Hf4V2Al3C3 [C2/c, monoclinic] | r2SCAN meta-GGA | formation energy: -0.7 eV per atom
Ti4SiP [P4/mcc, tetragonal] | r2SCAN meta-GGA | formation energy: -0.9 eV per atom
Ti3SeBr4Cl3 [P3, trigonal] | r²SCAN+U+rVV10 | formation energy: -1.6 eV per atom
Mg3Ag7Ga2 [I4/mmm, tetragonal] | r2SCAN meta-GGA | formation energy: -0.1 eV per atom
AgAu2Sn2 [Immm, orthorhombic] | r2SCAN meta-GGA | formation energy: 0.0 eV per atom
BaAg3Zn [P63/mmc, hexagonal] | r2SCAN meta-GGA | formation energy: -0.1 eV per atom
Sr2MgIr3Ga4 [P-4m2, tetragonal] | r2SCAN meta-GGA | formation energy: -0.5 eV per atom
Rb2SrThS4 [P2/m, monoclinic] | r²SCAN+rVV10 | formation energy: -2.1 eV per atom